Computed values

LDA predicts that the (100) surface of D023 HfAl3 (space group I4/mmm) (7.9 Å film) has a surface energy of 1.95 J/m2.